Computed values

Task: estimate the PBEsol (partly with r2SCAN force constants) + T-matrix and Boltzmann transport result for Zn_i in zinc-blende SiC (charge +2, no free-carrier scattering, 1e20 defects/cm³, 300 K, relaxation-time approximation) (remark: the same calculation in r2SCAN missed its lab check on dopants that give free carriers; the defect's scattering is probably a little low; may not be converged in the phonon mesh).
Answer: cut-off frequency below which phonon modes account for 50% of the lattice heat conduction 2.1 THz and phonon mean free path (MFP) at which cumulative κ reaches 50% of the total 1600 nm